GGA-PBEsol gives a 2D slab of Re1 S2 Se2 V1 (remark: doubtful) an IP of 5.76 eV.

GGA-PBE predicts that Cd1 Hg1 Se1 Te1 in R3m has a heat of formation of -0.33 eV atom⁻¹.